First-principles data

crystal, symmetry, theory, result
LaZnGa3, "I4mm, #107", r²SCAN, unscreened plasma energy of free electrons 4.20 eV; least unscreened plasma energy over polarisations 2.86 eV; lowest plasmon 13.41 eV; plasmonic quality −ε1/ε2 at 633 nm 0.09; sunlight absorbed by an opaque piece 36 %; daylight through a 10 nm film 16 %
PtRh3Se8, C2/m, r2SCAN+rVV10, unscreened plasma energy of free electrons 4.05 eV; least unscreened plasma energy over polarisations 3.35 eV; lowest plasmon 21.54 eV; sunlight absorbed by an opaque piece 46 %; daylight through a 10 nm film 25 %; width of hyperbolic range 0.00 eV
La6Zn5Sn, "Cmmm, #65", r²SCAN, unscreened plasma energy of free electrons 2.61 eV; least unscreened plasma energy over polarisations 2.50 eV; lowest plasmon 11.83 eV; plasmonic quality −ε1/ε2 at 633 nm 0.23; sunlight absorbed by an opaque piece 40 %; daylight through a 10 nm film 23 %
CaMg9Pd3, "C2/m, #12", r²SCAN, unscreened plasma energy of free electrons 4.97 eV; least unscreened plasma energy over polarisations 4.21 eV; lowest plasmon 10.25 eV; plasmonic quality −ε1/ε2 at 633 nm 2.0; sunlight absorbed by an opaque piece 21 %; daylight through a 10 nm film 41 %
SrMgAu2Al2, P-3m1, r²SCAN, unscreened plasma energy of free electrons 5.54 eV; least unscreened plasma energy over polarisations 1.83 eV; lowest plasmon 8.34 eV; plasmonic quality −ε1/ε2 at 633 nm 0.20; sunlight absorbed by an opaque piece 36 %; daylight through a 10 nm film 31 %
Y2RuZn2, "Immm, #71", r²SCAN, unscreened plasma energy of free electrons 3.18 eV; least unscreened plasma energy over polarisations 3.12 eV; lowest plasmon 13.67 eV; sunlight absorbed by an opaque piece 45 %; daylight through a 10 nm film 29 %; width of hyperbolic range 0.00 eV
Sr7Sb3O2, "I4/mmm, #139", r2SCAN+rVV10, unscreened plasma energy of free electrons 1.93 eV; least unscreened plasma energy over polarisations 1.01 eV; lowest plasmon 8.72 eV; sunlight absorbed by an opaque piece 74 %; daylight through a 10 nm film 80 %; width of hyperbolic range 0.04 eV
Rh5Al, "Cmmm, #65", r²SCAN, unscreened plasma energy of free electrons 4.81 eV; least unscreened plasma energy over polarisations 3.41 eV; lowest plasmon 22.48 eV; plasmonic quality −ε1/ε2 at 633 nm 0.61; sunlight absorbed by an opaque piece 25 %; daylight through a 10 nm film 13 %
YCuBC, P4/nmm, r²SCAN, unscreened plasma energy of free electrons 4.08 eV; least unscreened plasma energy over polarisations 3.13 eV; lowest plasmon 17.00 eV; plasmonic quality −ε1/ε2 at 633 nm 0.06; sunlight absorbed by an opaque piece 50 %; daylight through a 10 nm film 37 %
NiRhB, "Fdd2, #43", r²SCAN, unscreened plasma energy of free electrons 3.42 eV; least unscreened plasma energy over polarisations 3.00 eV; lowest plasmon 23.04 eV; plasmonic quality −ε1/ε2 at 633 nm 0.11; sunlight absorbed by an opaque piece 42 %; daylight through a 10 nm film 29 %
Ag2Au9Al4, P-3m1, r²SCAN, unscreened plasma energy of free electrons 6.57 eV; least unscreened plasma energy over polarisations 5.41 eV; plasmonic quality −ε1/ε2 at 633 nm 1.7; sunlight absorbed by an opaque piece 21 %; daylight through a 10 nm film 33 %; width of hyperbolic range 0.00 eV
Y2TaPd9, "P4/mmm, #123", r²SCAN, unscreened plasma energy of free electrons 3.24 eV; lowest plasmon 9.62 eV; sunlight absorbed by an opaque piece 46 %; daylight through a 10 nm film 14 %; width of hyperbolic range 0.00 eV; mean interband ε2 from 800 to 2500 nm 10
CaRhSi3, "I4mm, #107", r²SCAN, unscreened plasma energy of free electrons 4.45 eV; least unscreened plasma energy over polarisations 4.28 eV; lowest plasmon 17.25 eV; plasmonic quality −ε1/ε2 at 633 nm 0.62; sunlight absorbed by an opaque piece 38 %; daylight through a 10 nm film 34 %
HfNbGeC, "P-3m1, #164", r²SCAN, unscreened plasma energy of free electrons 4.27 eV; least unscreened plasma energy over polarisations 3.24 eV; lowest plasmon 20.50 eV; sunlight absorbed by an opaque piece 44 %; daylight through a 10 nm film 23 %; width of hyperbolic range 0.00 eV
Mg4Pt15Al, P4/mmm, r²SCAN, unscreened plasma energy of free electrons 5.37 eV; least unscreened plasma energy over polarisations 4.68 eV; lowest plasmon 20.29 eV; plasmonic quality −ε1/ε2 at 633 nm 0.12; sunlight absorbed by an opaque piece 32 %; daylight through a 10 nm film 14 %
Rh2ZrSb, "P6_3/mmc, #194", r²SCAN, unscreened plasma energy of free electrons 4.12 eV; least unscreened plasma energy over polarisations 2.25 eV; lowest plasmon 13.80 eV; sunlight absorbed by an opaque piece 49 %; daylight through a 10 nm film 32 %; width of hyperbolic range 0.13 eV
Ca4YZn5, "P4/mmm, #123", r²SCAN, unscreened plasma energy of free electrons 5.20 eV; least unscreened plasma energy over polarisations 4.70 eV; lowest plasmon 11.85 eV; plasmonic quality −ε1/ε2 at 633 nm 0.36; sunlight absorbed by an opaque piece 35 %; daylight through a 10 nm film 37 %
Ba2YPdO6, "Fm-3m, #225", r²SCAN, unscreened plasma energy of free electrons 1.40 eV; lowest plasmon 19.96 eV; sunlight absorbed by an opaque piece 83 %; daylight through a 10 nm film 91 %; mean interband ε2 from 800 to 2500 nm 1.8
Mg8IrGe2, "C2/m, #12", r²SCAN, unscreened plasma energy of free electrons 3.09 eV; least unscreened plasma energy over polarisations 2.08 eV; lowest plasmon 13.42 eV; sunlight absorbed by an opaque piece 43 %; daylight through a 10 nm film 14 %; width of hyperbolic range 0.00 eV
La3Pd2Au9, "Immm, #71", r²SCAN, unscreened plasma energy of free electrons 3.43 eV; least unscreened plasma energy over polarisations 2.71 eV; lowest plasmon 23.24 eV; plasmonic quality −ε1/ε2 at 633 nm 0.09; sunlight absorbed by an opaque piece 42 %; daylight through a 10 nm film 32 %
CaNiCu11, C2/m, r²SCAN, unscreened plasma energy of free electrons 5.54 eV; least unscreened plasma energy over polarisations 5.32 eV; lowest plasmon 8.12 eV; plasmonic quality −ε1/ε2 at 633 nm 0.74; sunlight absorbed by an opaque piece 28 %; daylight through a 10 nm film 30 %
Y6C4Te, "Cmcm, #63", r²SCAN, unscreened plasma energy of free electrons 1.47 eV; least unscreened plasma energy over polarisations 0.86 eV; lowest plasmon 13.38 eV; sunlight absorbed by an opaque piece 62 %; daylight through a 10 nm film 43 %; width of hyperbolic range 0.02 eV
CuAg2In2, C2/c, r²SCAN, unscreened plasma energy of free electrons 5.95 eV; least unscreened plasma energy over polarisations 5.25 eV; lowest plasmon 10.29 eV; plasmonic quality −ε1/ε2 at 633 nm 1.2; sunlight absorbed by an opaque piece 21 %; daylight through a 10 nm film 17 %
ZrTiRu, "Imma, #74", r²SCAN, unscreened plasma energy of free electrons 3.09 eV; least unscreened plasma energy over polarisations 2.75 eV; lowest plasmon 9.29 eV; sunlight absorbed by an opaque piece 39 %; daylight through a 10 nm film 17 %; width of hyperbolic range 0.00 eV